First-principles data

| compound | space group | system | theory | remark | result |
|---|---|---|---|---|---|
| a-InGaZnO (In:Ga:Zn = 5:1:6) | - | Zn atom (bonded to 5 O; 3.65 Å from the defect) at an O vacancy with one H 2.0 Å away (charge -1; as H on metal; the missing O was bonded to 1 In, 1 Ga and 1 Zn; the metals nearest to the vacant site are Zn at 1.6 Å, Ga at 1.7 Å, In at 2.3 Å, Zn at 3.4 Å and In at 3.4 Å) | HSE06 on r²SCAN geometries | such values missed their lab check; a learned potential made the glass; it may ionize in a larger cell; metals trap two of the electrons, and in HSE06 such forms are almost never as stable as charge +1 | ⁶⁷Zn NMR quadrupolar coupling parameter C_Q -15.1 MHz |
| amorphous In-Zn oxide (In:Zn = 1:3) | - | defect-free | HSE06 on r²SCAN geometries | such values missed their lab check, which had only other elements; a learned potential made the glass | ensemble average of the mean ¹¹⁵In C_Q magnitude over 7 quenched structures 199 MHz; smallest site-averaged ¹¹⁵In C_Q magnitude among 7 quenched models 189 MHz; mean absolute ¹¹⁵In quadrupolar coupling constant C_Q (maximum of 7 quenched samples) 210 MHz; 1σ configurational spread of the mean ¹¹⁵In quadrupole coupling magnitude C_Q among 7 quenched configurations 8 MHz |
| SiH3CH3(ads) → CH3(ads) + SiH3(ads) on Si-terminated WSi2(112) (tetragonal phase) precovered with 12.9×10¹⁴ O atoms/cm² | - | 1.24 nm² cell | RPBE//rev-vdW-DF2 | the surface itself rearranges; the layer rearranges into a higher form than its reference, and a lower one may exist; may include a further rebuilding of the surface | E_TS − E_IS, with the adsorbed reactant as initial state 3.81 eV; reverse barrier referenced to the products adsorbed separately 3.36 eV; energy of the activated complex relative to the reactant in the gas phase 3.85 eV |
| a-InGaZnO (In:Ga:Zn = 3:1:1) | - | O atom (neighbours Zn at 1.91 Å (which has 4 O), Zn at 2.04 Å (5 O), In at 2.11 Å (5 O), In at 2.24 Å (6 O)), defect-free, quenched sample 8, 1 eV broadening, energy scale calibrated to ZnO's measured peak | r²SCAN with a full core hole | not checked against measurements; a learned potential made the glass | O K-edge absorption intensity at the top of peak 1 of 3 (as a cross section) 1.04 Mb; maximum cross-section σ_max of O K-edge absorption peak 2 of 3 0.62 Mb; O K-edge absorption cross section at the 3rd of 3 peaks 0.40 Mb |
| CCHCH2CCCHCHC* dissociation into CCH2CHC* and CCHCHC* on O-precovered Rh(211) (5.6 O/nm²) | - | 1.07 nm² cell | r²SCAN+rVV10//rev-vdW-DF2 | not checked against measurements; the surface itself rearranges; the layer rearranges into a higher form than its reference, and a lower one may exist; the search may have missed a lower arrangement of the layer; the slab's lower magnetic state isn't used | Δ_rE for separately adsorbed species -0.17 eV |
| α-cristobalite SiO2(101) slab bearing 4.9 single silanols (≡Si-OH) per square nanometer of surface | - | band of the umbrella of CH3 bonded to Si (3 modes per cell) at the reacting site before the step O-SiMe3* + [AlMe2(OiPr)]2 → O-Al2Me3(OiPr)2* + SiMe4 (earlier: SiMe3(NMe2) binds at O-H and loses NMe2 as HNMe2), 1.6 nm² cell | DFT-PBEsol | not checked against measurements | per-cell infrared absorption intensity for light polarized normal to the surface 20 km/mol |
| surface reaction C2H6_ads → C2H5_ads + H_ads on single-crystal W(110) | - | - | harmonic transition-state theory on RPBE//rev-vdW-DF2 | - | log10 of the reverse rate constant in s⁻¹ at 300 °C, per site at unit coverages 3.2; log10 γ at 300 °C, γ = reaction probability per gas-surface collision -10.8 |
| AlN(10-10), with one NH2 on each top Al and one H on each top N | - | band of the Hf-N stretch of NH bonded to Al and Hf (one mode per cell) at the reacting site after the step N-H* + N-Hf(NH2)3* → (N)2Hf(NH2)2* + NH3 (earlier: HfCl4 binds at N-H and loses Cl as HCl, then NH3 replaces the grafted group's Cl with NH2, releasing HCl (three times)), 0.9 nm² cell | DFT-PBEsol | not checked against measurements; the product may have lower forms; less sure, as it couples to atoms that were held | per-cell infrared absorption intensity for light polarized normal to the surface 13 km/mol |
| Ni2Al3 | P-3m1 | P bound to the Ni vacancy, P next to 8 Al and 3 Ni | r²SCAN+rVV10 on rescaled r²SCAN geometries | not checked against measurements | interstitial P–vacancy binding energy without zero-point correction (positive = attractive) 0.95 eV; vacancy trap binding energy for the phosphorus interstitial (attraction positive, r2SCAN ZPVE included) 0.96 eV |
| short-circuited W(110)/Hf0.5Zr0.5O2(001)/W(110) capacitor with a polar Pca2_1 film | - | 8 cation planes thick, ordered alloy, bcc W strained to fit the film, abrupt single-domain model, polarization counted from cubic fluorite, with 1/2 O added for each outermost cation at its top interface, at the top electrode | PBEsol on r²SCAN+rVV10 geometries | the same calculation in r2SCAN+rVV10 missed its lab check; includes any change in the interface's bonding | change in the interfacial barrier E_C − E_F on ferroelectric switching (P away from minus toward the electrode) 0.13 eV |
| Hf(NMe2)4 adsorbed on Ge(100)-(2×1), with one SH and one H on each dimer, and every SH on the same side of the row | - | coverage 0.78 per nm², intact | r²SCAN+rVV10 | not checked against measurements; at best metastable, as a reacted form is lower in r2SCAN+rVV10 | E_ad (negative values indicate attraction to the surface) -0.79 eV |
| aqueous cleavage of the Si-Sb bond of SiF3-SbH2 (a cluster model of antimony-doped silicon) by water | - | 3 further explicit waters, in pure water, associative path | ωB97M-V/C-PCM//B3LYP-D4 | this method missed its lab check; the change with temperature is unreliable | common logarithm of the transition-state theory (TST) rate per bond per second in pure water at 80 °C 3.3; common logarithm of the transition-state theory (TST) rate per bond per second in pure water at 160 °C 3.6 |
| H/Si(001)-(2×1) with ε∥ = +1.5% | - | neutral S atom on Si's site, 2.44 nm² cell | r²SCAN+rVV10 | this method missed its lab check; includes a rearrangement of the surface; may include the trapping of the dopant's carrier | segregation energy to the first (top) atomic layer from the 9th (negative = energetically favored) -0.45 eV; E_seg(9→2), negative = favourable -0.33 eV; E_seg(9→3), inter-row site, negative = favourable 0.17 eV; E_seg, 9th → 3rd layer, under a dimer row (negative if favorable) -0.29 eV |
| cubic boron nitride | - | B_N, charge 0, spin 1, about Cs symmetry, nucleus: N with 4 B at 1.56 to 1.57 Å, 2.53 Å from the atom with the most spin, mean of 2 alike | DFT-HSE06 | the ground state is unsure | isotropic ¹⁴N hfcc 4.91 MHz; axial part b of the ¹⁴N hyperfine interaction (A∥ = a_iso + 2b) 1.48 MHz; quadrupolar coupling constant C_Q for nitrogen-14 -0.19 MHz; η_EFG 0.20; atomic spin population (Voronoi partitioning) 0.048 electrons; s-orbital spin population in the atom's PAW sphere 0.004 electrons |
| InAl7N8 | Cm | B_In, an ordered alloy, with the pure elements as reservoirs | DFT-HSE06 | not checked against measurements | defect formation energy ΔH_D,q (q = +1, E_F = E_V) -2.03 eV |
| zinc-blende gallium(III) arsenide | - | H_i–N_As complex, net spin 0 μB at charge +1 and 1 μB at charge 0 | HISS | - | ΔQ (+1/0) 3.93 amu^½ Å; ΔR_max between charge states +1 and 0 0.43 Å |